Crystal & Symmetry & Case & Theory & Result \\
\hline
BaCl2 & - & slab model of the (001) surface, ca. 9 Å thick, outermost chlorine exchanged for bromine & DFT (PBEsol) & CBM depth below vacuum 1.79 eV \\
MoP2 & P63/mmc, No. 194 & - & DFT (PBE) & computed electronic gap between occupied and empty levels 0.000 eV \\